Simulation summary

crystal, space group, functional, result
In2AlP3, P3m1, GFN1-xTB (tight binding), "single-crystal elastic constant C44 24.36 GPa; ν_VRH 0.327; Vickers hardness predicted by an empirical model 3.993 GPa; v_L (polycrystal) 5.123 km/s; speed of sound (shear waves, polycrystal) 2.597 km/s; Debye temperature from elastic constants 297.7 K"
Rb2Pd3Te4, Fddd, LAK, electron band mass 0.57 mₑ